Ba2AlF7 (barium aluminum fluoride) (P4/nmm, #129) by r²SCAN -> formation enthalpy -4.05 eV per atom
LaMnSiF (R-3m, #166) by r²SCAN -> formation enthalpy -1.75 eV per atom